Computed values

| crystal | system | theory | remark | result |
|---|---|---|---|---|
| m-HfO2 | sulfur–magnesium complex (S_O–Mg_Hf) | HSE06 | Mg_Hf–S_O(+6) may not be converged | metastable (5+/6+) defect level above the top of the valence band 2.96 eV; metastable (5+/6+) defect level below the bottom of the conduction band 2.73 eV |
| rock-salt TiC | dilute Pd impurity | r2SCAN | it replaces Ti | heat of solution ΔH_sol at the solubility limit 3.42 eV; volume change 0.9 Å³ per solute atom |